1. BiCsF$_6$K in No. 156: LDA (remark: doubtful: it includes the strain energy of another functional's geometry) energy relative to the composition-weighted average of Cs$_2$BiF$_6$ and K$_2$BiF$_6$ in their P$\bar{3}$m1 forms 10.79 meV per atom